According to LMBJ, Mg2C3 (magnesium carbide) in No. 58 (-2% biaxial strain parallel to (001)) (remark: doubtful) has a hole mass (harmonic mean over directions) of 1.488 m_e.
According to PBEsol, PdNiGe2 (palladium nickel germanide) in No. 11 (under 3 GPa) has a calculated band gap of 0.00 eV.
At the mBEEF level, PtNi2In4 in R-3m shows a calculated band gap of 0.00 eV.
According to PBEsol, the Eu-Cd compound EuCd2 in No. 74 has a net moment of 2.33 μB/atom.